{"formula": "tetragonal Y₅GeS₄", "sg": "I4/m, tetragonal", "xc": "r2SCAN+rVV10", "formation enthalpy [eV atom⁻¹]": -2.12}
{"formula": "cubic Si₇C", "sg": "P4̄3m, cubic", "xc": "r²SCAN", "magnetic moment per atom [Bohr magnetons per atom]": 0.00}
{"formula": "stannite Cu2CdSnSe4", "sg": "I-42m", "case": "(001) surface", "xc": "RPBE", "surface energy per unit area [J/m²]": 0.06}
{"formula": "InSn2Br5", "sg": "I4/mcm", "xc": "r²SCAN", "formation enthalpy [eV atom⁻¹]": -0.81}
{"formula": "ZrCu2Si2", "sg": "I4/mmm", "xc": "r²SCAN", "mean atomic volume [Å³ per atom]": 14.2}
{"formula": "orthorhombic InTmCa₂Se₅", "sg": "Cmc2₁, orthorhombic", "xc": "r2SCAN+rVV10", "formation enthalpy [eV atom⁻¹]": -1.78}
{"formula": "tetragonal InRh₂Y₂(211)", "sg": "P4/mbm, tetragonal", "xc": "r²SCAN", "E_vac − EF [eV]": 3.61}
{"formula": "orthorhombic AlCuMg", "sg": "Imma, orthorhombic", "xc": "r²SCAN", "magnetic moment per atom [Bohr magnetons per atom]": 0.00}